| Crystal | Symmetry | Case | Functional | Remark | log10 of the diffusion coefficient in m²/s at 100 °C | log10 of the diffusion coefficient in m²/s at 400 °C | log10 of the diffusion coefficient in m²/s at 800 °C | Activation energy for diffusion from the Arrhenius slope at 400 °C [eV] | log10 of the diffusion pre-exponential factor D0 (m²/s) at 400 °C |
|---|---|---|---|---|---|---|---|---|---|
| Co | #225 | migration of the He interstitial, ferromagnetically ordered | RPBE + harmonic transition-state theory | not checked against measurements; most of the impurity would be trapped at vacancies, so a measured diffusivity would be lower | -9.8 | -8.2 | -7.5 | 0.25 | -6.3 |